First-principles data

Q: What does r2SCAN ΔSCF on HSE06 geometries give for a Si atom (bonded to 1 B at 2.08 Å and 3 Si at 2.32 to 2.37 Å; bonded to the added B; 1.9 Å into the Si from the interface) at a Si dangling bond (backed by two Si and one O) with B in place of the Si (charge 0; 0.9 Å into the Si from the interface) in a stack of HfO2 on Si(001) (remark: atoms' shifts narrowly missed their lab check; one small model of the interface; the frozen core made Si's shifts 12% too large in test molecules)?
A: The core-level Si 2p binding-energy shift (relative to the mean line inside the Si without the defect) is -0.18 eV.